{"compound": "FeGe3Pr", "space_group": "I4mm", "method": "r2SCAN", "local magnetic moment on Pr excluding 4f moments [μ_B]": -0.08, "local magnetic moment on Fe excluding 4f moments [μ_B]": 1.55}
{"compound": "PrMgNi4", "space_group": "F-43m", "method": "r2SCAN", "local magnetic moment on Pr excluding 4f moments [μ_B]": -0.04, "local magnetic moment on Ni excluding 4f moments [μ_B]": 0.23}
{"compound": "PaSe6Tl2Tm2", "space_group": "C2/m", "method": "r2SCAN+rVV10", "local magnetic moment on Pa excluding 4f moments [μ_B]": 0.97}
{"compound": "Nd3Co11B4", "space_group": "P6/mmm", "method": "r2SCAN", "local magnetic moment on B excluding 4f moments [μ_B]": -0.03}
{"compound": "H3NiO7STb", "space_group": "P212121", "method": "r2SCAN+U", "local magnetic moment on Ni excluding 4f moments [μ_B]": 1.71}
{"compound": "GePr5Si2", "space_group": "I4/mcm", "method": "r2SCAN", "local magnetic moment on Ge excluding 4f moments [μ_B]": -0.06}
{"compound": "CuGe4Ho2O12", "space_group": "P-1", "method": "r2SCAN", "local magnetic moment on Cu excluding 4f moments [μ_B]": 0.71}
{"compound": "BaTbPuO6", "space_group": "P-31c", "method": "r2SCAN", "local magnetic moment on Pu excluding 4f moments [μ_B]": 1.16, "local magnetic moment on O excluding 4f moments [μ_B]": -0.06}
{"compound": "Bi2CoHo6", "space_group": "P-62m", "method": "r2SCAN+rVV10", "local magnetic moment on Co excluding 4f moments [μ_B]": 1.15}
{"compound": "NdNpO6Sc", "space_group": "P-31c", "method": "r2SCAN", "local magnetic moment on Np excluding 4f moments [μ_B]": 1.01, "local magnetic moment on O excluding 4f moments [μ_B]": -0.04}
{"compound": "B5NdNiO10", "space_group": "P21/c", "method": "r2SCAN+U", "local magnetic moment on Ni excluding 4f moments [μ_B]": 1.73}
{"compound": "Ca3N6PuSm2", "space_group": "C2/m", "method": "r2SCAN", "local magnetic moment on Pu excluding 4f moments [μ_B]": 2.33}